Calculated properties

Formula  Space group  System  Functional  Minimum H–Ti interatomic distance in charge state +1 [angstrom]  H dopant offset from the lattice site at q = +1 [angstrom]
rhombohedral BTO  R3m  H atom occupying an O lattice site  r2SCAN meta-GGA  2.14  0.03